Simulation summary

Task: estimate the r²SCAN with independent particles and HSE06's gap, at 220 nm result for cubic BaF2 (Fm-3m) (gap: HSE06, wavelength: 220, thickness: 500).
Answer: real part of the refractive index at 220 nm (provided the direct gap exceeds the photon energy) 1.57 and birefringence at 220 nm (if below the direct band gap) 0.000